r2SCAN run on ScRhSi2 (scandium rhodium silicide) [Pnma] finished: E_form = -0.95 eV/atom
r2SCAN run on GdScTa2B6 (gadolinium scandium tantalum boride) [Amm2] finished: net magnetic moment μ = 0.00 μB per atom
r2SCAN+rVV10 run on CsCoSe2 (cesium cobalt selenide) [Immm] finished: net magnetic moment μ = 0.00 μB per atom
r2SCAN+U+rVV10 run on MnHPO4·H2O [Ama2] finished: min(E_non-FM) − EFM = -10.5 meV per magnetic atom
HSE06 run on TlLaF6 (thallium lanthanum fluoride) [P21/m] finished: calculated VBM–CBM gap = 4.87 eV
r2SCAN run on gersdorffite-P213 (NiAsS), spin-paired calculation finished: volumetric mass density = 6.02 g/cm3, cohesive energy = 3.87 eV/atom, density of states at the Fermi energy = 0.544 per eV per atom; vs lab value: NiAsS (gersdorffite, P213): density 5.9 g/cm³ (average for mineral)
r2SCAN run on LuPtC2 [Amm2] finished: volume per atom = 13.2 Å³ per atom
r2SCAN+U run on NaNi2O3 (sodium nickel oxide) [P2/m] finished: volume per atom = 9.5 Å³ per atom